DFT results

Task: estimate the time-dependent LDA result for BiCl3 (P63/m).
Answer: main peak of electron energy loss by TDDFT 19.0 eV

Q: What does time-dependent LDA give for RuMo2B2 (No. 71)?
A: The main peak of electron energy loss by TDDFT is 26.7 eV.